Calculated properties

[r²SCAN+rVV10] C9H13N4NdO9 (#2): electron effective mass = 9.30 m_e
[DFT (r2SCAN)] NaSrMg2F7 (Imma): electron effective mass = 0.55 m_e
[DFT (r2SCAN)] PbFCl-type SrClF: electron effective mass = 0.56 m_e
[DFT (r2SCAN)] Ag4P3Se4 (#2): electron effective mass = 0.49 m_e
[r²SCAN+rVV10] Au6KCs3S5 (#157): electron effective mass = 0.81 m_e
[r²SCAN+U] TiNa6Cl8 (#166): electron effective mass = 13.00 m_e
[r²SCAN+rVV10] Nb2Cs3S11 (#14): electron effective mass = 6.50 m_e
[DFT (r2SCAN)] Na3MnOS3 (Cmc21): electron effective mass = 1.90 m_e